According to r2SCAN+rVV10, antipolar orthorhombic (Pbca) ZrO2 with Y on 12.5% of the cation sites, Ce on 6.25% of the cation sites and compensating vacancies on 3.12% of the O sites (stress-free, one quasi-random Zr26Y4Ce2O62 cell) (remark: not checked against measurements; the antipolar phase is strongly distorted) has a calculated E$_{g}$ (counting any defect levels) of 2.15 eV. According to r2SCAN+rVV10, the 180° polarization domain wall on (31$\bar{4}$0) in wurtzite-structure CdS (at -3% biaxial strain transverse to the polar axis, IDB* domain wall, kink-to-kink distance 3½ cells, step carried by the kinks already present) (remark: not checked against measurements; small changes of the gap are unreliable) has a calculated E$_{g}$ (of a single domain, on the supercell's k-mesh) of 1.51 eV, a calculated E$_{g}$ (with the walls, on the supercell's k-mesh) of 1.55 eV, a ΔE$_{VBM}$ relative to a single domain of 0.02 eV and a conduction band offset relative to a single domain of 0.06 eV. According to DFT-r2SCAN, tetragonal (P42/nmc) HfO2 with Be on 6.25% of the cation sites and compensating vacancies on 3.12% of the O sites (stress-free, one quasi-random Hf30Be2O62 cell) (remark: not checked against measurements; the tetragonal cell is distorted, and is tetragonal only on average) has a calculated E$_{g}$ (counting any defect levels) of 4.63 eV. At the DD-PBE0 on r2SCAN+rVV10 geometries level, perovskite SrTiO3 with 4 Ca for Sr in 8 formula units (one quasi-random cell, (001) film clamped to the lattice of SrRuO3, space group Pm) (remark: not checked against measurements; for one orientation of the dopants) shows a calculated E$_{g}$ of 3.70 eV. According to r2SCAN+rVV10, polar orthorhombic (Pca21) HfO2 with Sc on 6.25% of the cation sites and compensating vacancies on 1.56% of the O sites ((001) film at +3% biaxial strain, one quasi-random Hf30Sc2O63 cell) (remark: not checked against measurements) has a calculated E$_{g}$ (counting any defect levels) of 3.93 eV. At the HSE06 on r2SCAN+rVV10 geometries level, 6-layer MoSe$_{2}$ with AbA BcB CaC AbA BcB CaC stacking (sites labeled bottom to top, uppercase for anions and lowercase for cations) (remark: not checked against measurements) shows a calculated E$_{g}$ of 1.42 eV. At the HSE06 on r2SCAN+rVV10 geometries level, tetragonal (P42/nmc) ZrO2 with Cr on 12.5% of the cation sites and compensating vacancies on 3.12% of the O sites (stress-free, one quasi-random Zr28Cr4O62 cell) (remark: not checked against measurements; the tetragonal cell is distorted, and is tetragonal only on average) shows a calculated E$_{g}$ (counting any defect levels) of 3.33 eV. At the HSE06 on r2SCAN+rVV10 geometries level, the antipolar Pbca phase of HfO$_{2}$ with La and W substituted on 6.25% and 3.12% of the cation sites, respectively (fully relaxed Hf$_{29}$La$_{2}$WO$_{64}$ supercell, one special quasi-random structure) (remark: not checked against measurements) shows a calculated E$_{g}$ (counting any defect levels) of 3.93 eV. At the HSE06 on r2SCAN+rVV10 geometries level, polar orthorhombic (Pca21) ZrO$_{2}$ with Ti on 6.25% of the cation sites ((111) epitaxial film, biaxial strain of -3%, alloy modelled by one Zr$_{30}$Ti$_{2}$O$_{64}$ SQS, spatially uniform switching where the spacer layers turn polar and the polar layers turn into spacers) shows a calculated E$_{g}$ (at the transition state) of 4.62 eV. At the HSE06 on r2SCAN+rVV10 geometries level, rock salt Al0.67Sc0.33N with Y on 12.5% of the cation sites (stress-free, one quasi-random Al26Sc16Y6N48 cell) (remark: this method missed its lab check) shows a calculated E$_{g}$ (counting any defect levels) of 1.97 eV. According to DFT-r2SCAN, wurtzite-structure AlN with an overall cation-site Sc fraction of 41.7% and the dopants placed only in every other basal plane (supercell of Al$_{28}$Sc$_{20}$N$_{48}$, σ$_{ij}$ = 0 for all components) (remark: the same calculation in HSE06 missed its lab check) has a calculated E$_{g}$ (counting any defect levels) of 3.68 eV. According to HSE06 on r2SCAN+rVV10 geometries, Sc-doped polar orthorhombic HfO$_{2}$ (Pca2₁) with Sc on 6.25% of cation sites and charge-compensating vacancies on 1.56% of O sites (fully relaxed Hf$_{30}$Sc$_{2}$O$_{63}$ supercell, one special quasi-random structure) (remark: not checked against measurements) has a calculated E$_{g}$ (counting any defect levels) of 5.06 eV. According to DFT-r2SCAN, vacancy-compensated Al-doped ZrO$_{2}$ in the antipolar Pbca structure, 12.5% Al on cation sites, 3.12% V_O on O sites (fully relaxed Zr$_{28}$Al$_{4}$O$_{62}$ supercell, one special quasi-random structure) (remark: not checked against measurements) has a calculated E$_{g}$ (counting any defect levels) of 4.00 eV. At the DD-PBE0 on r2SCAN+rVV10 geometries level, a TiO$_{2}$/GeO$_{2}$ superlattice (rutile phase, (110) stacking) (2 and 1 cation planes in turn, stress-free, space group Cmmm) (remark: not checked against measurements) shows a calculated E$_{g}$ of 3.09 eV. According to HSE06 on r2SCAN+rVV10 geometries, Sr-doped polar orthorhombic HfO$_{2}$ (Pca2₁) with Sr on 3.12% of cation sites and charge-compensating vacancies on 1.56% of O sites (stress-free, one SQS (Hf$_{31}$SrO$_{63}$), homogeneous switching, polar layers become spacers and spacers become polar) (remark: another path to the same state is lower) has a calculated E$_{g}$ (at the transition state) of 5.38 eV. At the HSE06 on r2SCAN+rVV10 geometries level, Ca-doped tetragonal (P42/nmc) Hf$_{0.5}$Zr$_{0.5}$O$_{2}$ with Ca on 3.12% of cation sites and compensating vacancies on 1.56% of O sites (epitaxially strained to the (111) plane of the polar phase at -1% biaxial strain, in its own lowest-energy orientation, single Zr$_{16}$Hf$_{15}$CaO$_{63}$ SQS) (remark: not checked against measurements; the tetragonal cell is distorted, and is tetragonal only on average) shows a calculated E$_{g}$ (counting any defect levels) of 5.59 eV.